DFT results

With DFT-HSE06, we obtain for tetragonal AgCu₂Sn (I4̄m2, tetragonal) an electronic DOS in a window of about ±0.2 eV centered on the Fermi energy of 0.211 states/eV per atom and an avg. Fermi velocity vF of 11.78 10⁵ m/s.

With DFT-r2SCAN, we obtain for ZrAl2 (P6/mmm) an electronic DOS in a window of about ±0.2 eV centered on the Fermi energy of 0.358 states/eV per atom and an avg. Fermi velocity vF of 6.792 10⁵ m/s.

With DFT-PBEsol, we obtain for hexagonal Zr₂CAs (P6₃/mmc, hexagonal) an electronic DOS in a window of about ±0.2 eV centered on the Fermi energy of 0.635 states/eV per atom, a Hill shear modulus of 83.26 GPa, a VRH-averaged elastic modulus E of 215.0 GPa, a C11 of 231.6 GPa, a C12 of 126.0 GPa and a C13 of 137.6 GPa.

Calculations on V6Pd2CuAu (Amm2) (-1% uniaxial strain along [001]) with DFT-HSE06 yield an electronic DOS in a window of about ±0.2 eV centered on the Fermi energy of 0.545 states/eV per atom, a total energy per atom referenced to zero strain of 0.425 meV atom⁻¹ and an applied uniaxial stress (σ > 0 for tension) of -0.990 GPa.

With DFT-r2SCAN, we obtain for rhombohedral NbMo₂CrO₆ (R3, rhombohedral) (remark: doubtful) an electronic DOS in a window of about ±0.2 eV centered on the Fermi energy of 0.170 states/eV per atom, an electron spin polarization in an energy window around EF of -99.60 % and a largest local magnetic moment (spin contribution) of 2.350 μB.

With optPBE-vdW, we obtain for tetragonal SrPt₂ZnMg (I4̄m2, tetragonal) an electronic DOS in a window of about ±0.2 eV centered on the Fermi energy of 0.362 states/eV per atom.

With DFT-PBEsol, we obtain for cubic Pd₇Ga (Fm3̄m, cubic) (on the lattice of Pd7Sn) an electronic DOS in a window of about ±0.2 eV centered on the Fermi energy of 1.418 states/eV per atom.

Calculations on orthorhombic Fe₃PtB₂ (Fmm2, orthorhombic) with vdW-DF yield an electronic DOS in a window of about ±0.2 eV centered on the Fermi energy of 0.535 states/eV per atom, an electron spin polarization in an energy window around EF of -23.76 % and a largest local magnetic moment (spin contribution) of 2.258 μB.